Computed values

RPBE//r2SCAN+rVV10 run on 2×1 reconstruction of the clean Ge(001) surface, reaction GeH3SiH3(g) → GeH3* + SiH3* (dissociative adsorption; the two halves go to facing atoms of two dimer rows) at whichever two nearby dimer atoms give the lowest path (bare Ge and bare Ge), 2.56 nm² supercell (remark: not checked against measurements) finished: adsorption energy before reaction (negative if bound) = 0.20 eV, reaction energy (from the separated reactants to the product) = -0.61 eV, reaction energy (from the separated reactants to the product, at the best site found) = -1.04 eV